DFT results

Ti5Cu2Ni (space group I4/mmm)
functional: WC
remark: doubtful: the average over energy may be far from the value at the Fermi level itself, and can even change the other way
DOS within ~0.4 eV of EF: 1.535 states/eV per atom

Ca4PbTe5(100) slab (space group I4/mmm, No. 139), 6.7 Å thick film
functional: HSE06
theoretical minimum direct band gap: 0.631 eV

Sc2PAs(11-20) slab (space group P6_3/mmc, No. 194), 9.4 Å thick film
functional: r2SCAN
surface energy σ: 1.48 J m-2

tetragonal YC2 (space group I4/mmm), Na substituting for Y, 1 in 8
functional: r2SCAN
substitution energy E_sub: 2.70 eV